Q: What does r2SCAN give for the (100) face of monoclinic Zn3Au2Sc2 (space group C2/m) (slab thickness = 4.4 Å)?
A: The work function Φ is 3.65 eV.

Task: estimate the WC result for neutral Ru on the Ti site (Ru_Ti) (site 1 of 4) in monoclinic Ni3RuTi4Si4 (space group Pm) (24-atom cell, chemical potentials of the pure elements) (remark: doubtful: it includes the strain energy of another functional's geometry).
Answer: E_f 0.92 eV